Within r2SCAN+rVV10, BF3H4Mg2 in No. 148 (orbitals: B F H Mg) is found to have a Mg s-projected share of the lowest unoccupied states of the isolated monolayer of 74 %.